Calculations on monoclinic Ir2Ga (space group P2/m) with DFT (r2SCAN) yield an elastic modulus c11 of 446 GPa, an elastic modulus c12 of 175 GPa, an elastic modulus c13 of 204 GPa, an elastic modulus c22 of 508 GPa, an elastic modulus c23 of 176 GPa and an elastic modulus c33 of 500 GPa. Calculations on SrCa2AuN (space group P4/mmm) with DFT (r2SCAN) yield an elastic modulus c11 of 114 GPa, an elastic modulus c12 of 29.5 GPa, an elastic modulus c13 of 25.8 GPa, an elastic modulus c33 of 96.1 GPa, an elastic modulus c44 of 22.0 GPa and an elastic modulus c66 of 27.7 GPa. With DFT (r2SCAN), we obtain for CrRuRh2 (space group Pmm2) an elastic modulus c11 of 459 GPa, an elastic modulus c12 of 128 GPa, an elastic modulus c13 of 150 GPa, an elastic modulus c22 of 482 GPa, an elastic modulus c23 of 141 GPa and an elastic modulus c33 of 451 GPa. Calculations on triclinic CrSiF6 (space group P-1) with r2SCAN+U yield an elastic modulus c45 of 3.0 GPa, an elastic modulus c46 of 12.8 GPa and an elastic modulus c56 of 25.0 GPa.